Computed values

NaLi3 (Fm-3m)
functional: DFT (PBE)
incompressibility: 12 GPa

Mg₂BaSb₂ (#164)
functional: PBEsol+D3
computed minimum direct energy gap: 1.528 eV

InLi (#221)
functional: DFT (PBEsol)
remark: doubtful
electron-phonon coupling strength λ: 0.617

ZnSr₂N₂ (#139)
functional: DFT (PBEsol)
incompressibility: 73 GPa

RhIrAl2 (P4/mmm)
functional: DFT-LDA
heat of formation: -1.06 eV/atom

hexagonal WC (#187), (0001) plane strained biaxially by +3%
functional: r2SCAN meta-GGA
N(E) within ~0.2 eV of E_F: 0.152 states/eV per atom
Fermi-surface average of v_F: 5.043 10⁵ m/s
free-carrier plasma energy averaged over all directions: 3.132 eV
ω_p (basal plane): 3.383 eV
free-carrier plasma energy in the c direction: 2.557 eV
(ρλ)_avg over directions: 27.03 10⁻¹⁶ Ω m²

NaH (Fm-3m)
functional: DFT-LDA
computed minimum direct energy gap: 4.376 eV

cubic Rb₂S, uniaxial [001] strain of +2.25%
functional: PW91
remark: doubtful
directional harmonic mean hole mass ⟨1/m_h*⟩⁻¹: 2.748 mₑ